Compound, System, Functional, F_restoring on GeH at t = 118.23 fs [eV/Å], F_restoring on GeH at t = 149.83 fs [eV/Å], F_restoring on GeH at t = 194.9 fs [eV/Å]
(2×1)-reconstructed Si0.5Ge0.5(100) surface with every dimer atom capped by a single H, "recoil ejection of GeH from the surface, kick along the outward normal to the group GeH as a whole, which has 2 Ge-Ge and 1 Ge-Si bonds to the surface and whose Ge lies 1.45 Å below the highest atom, 1.22 nm² cell at 0 K, one trajectory after a recoil of 8.735 eV", r2SCAN molecular dynamics, 0.95, 0.88, 0.31